delafossite CuCoO<sub>2</sub> (R-3m) by r²SCAN => formation energy -1.1 eV per atom
YSeS (Pmmm), superlattice period 1 + 1 by r2SCAN-L (remark: doubtful: it includes the strain energy of another functional's geometry) => formation energy -1.8 eV per atom
SrY2Se2S2 (P2), 2 + 2 superlattice by PBEsol => formation energy -2.0 eV per atom
Nb<sub>2</sub>CoIrSi<sub>2</sub> (P-4m2), superlattice period 2 + 2 by LDA => formation energy -0.7 eV per atom
BaSrCoGe (Pm), superlattice period 1 + 1 by vdW-DF2 (remark: doubtful: it includes the strain energy of another functional's geometry) => formation energy -0.2 eV per atom
LiPdCu<sub>6</sub> (P4/mmm), superlattice period 1 + 1 by MACE-MPA-0 (machine-learned potential) => formation energy -0.1 eV per atom
VPd<sub>2</sub>Pt<sub>2</sub> (P4/n), superlattice period 2 + 2 by r²SCAN => formation energy -0.3 eV per atom
Cu<sub>3</sub>Ni<sub>3</sub>Li<sub>2</sub> (R-3m), superlattice period 1 + 1 by LDA (remark: doubtful: it includes the strain energy of another functional's geometry) => formation energy 0.0 eV per atom
Zr2Mn2Zn6CuHg (R3m), 2 + 2 superlattice by r²SCAN => formation energy -0.1 eV per atom
Li2Cd2Ag (P4/n), 2 + 2 superlattice by r²SCAN => formation energy -0.2 eV per atom
CoVSe<sub>3</sub> (P2<sub>1</sub>/m) by PBEsol => formation energy -0.6 eV per atom
Au<sub>2</sub>InSn (P-6m2), superlattice period 3 + 3 by r2SCAN+D3(BJ)-ATM => formation energy -0.2 eV per atom
L10 VRh by HSE06 (remark: doubtful: it includes the strain energy of another functional's geometry) => formation energy -0.5 eV per atom
ordered Ga<sub>0.5</sub>In<sub>0.5</sub>O (R-3m) by PBEsol => formation energy -1.2 eV per atom
ruthenium dinitride (Pnnm) by PET-OMat-S (machine-learned potential) => formation energy 0.3 eV per atom
Pd<sub>2</sub>AgZn (P4/mmm) by RPA@r2SCAN => formation energy -0.4 eV per atom
Ca<sub>4</sub>CdSnPb (R-3m), superlattice period 2 + 2 by MACE-MPA-0 (machine-learned potential) => formation energy -0.5 eV per atom
BaPbTi<sub>2</sub>S<sub>6</sub> (P4/mmm), superlattice period 2 + 2 by HSE06 => formation energy -1.3 eV per atom
AgCu3Au3In (P-6m2), 1 + 1 superlattice by TM (remark: doubtful: it includes the strain energy of another functional's geometry) => formation energy 0.0 eV per atom
TaTiW<sub>2</sub> (P4/mmm), superlattice period 1 + 1 by r²SCAN => formation energy 0.0 eV per atom
Ba<sub>3</sub>Ca<sub>3</sub>S<sub>5</sub> (C2/m), superlattice period 2 + 2 by PET-OMAD-S (machine-learned potential) => formation energy -1.9 eV per atom
Cs<sub>3</sub>Ag<sub>2</sub>I (P4/mmm) by r²SCAN => formation energy -0.6 eV per atom
Ti<sub>6</sub>ZnSn (P4/mmm), superlattice period 2 + 2 by LDA (remark: doubtful: it includes the strain energy of another functional's geometry) => formation energy -0.2 eV per atom
BaSrCu6Si2 (P-4m2), 1 + 1 superlattice by PBEsol => formation energy -0.2 eV per atom
HfTiZr<sub>2</sub>Ta<sub>4</sub>Ge<sub>4</sub> (P4mm), superlattice period 1 + 1 by LDA (remark: doubtful: it includes the strain energy of another functional's geometry) => formation energy -0.6 eV per atom
Sc<sub>3</sub>AsS<sub>2</sub> (Immm) by r²SCAN => formation energy -2.0 eV per atom
BaSrFeRuO6 (R-3m), 2 + 2 superlattice by PBEsol => formation energy -2.0 eV per atom
TiPt2S6 (R-3) by rev-vdW-DF2 => formation energy -0.7 eV per atom
Hf<sub>2</sub>Ti<sub>2</sub>In<sub>2</sub>AlGa (Pmm2), superlattice period 1 + 1 by r²SCAN => formation energy -0.4 eV per atom
In<sub>3</sub>P<sub>2</sub>As (I-4m2) by HSE06 => formation energy -0.3 eV per atom
Li<sub>2</sub>CaPH (Cmcm) by r2SCAN-L (remark: doubtful: it includes the strain energy of another functional's geometry) => formation energy -0.8 eV per atom
MnNiAl2 (P4/mmm) by LAK (remark: doubtful) => formation energy -0.4 eV per atom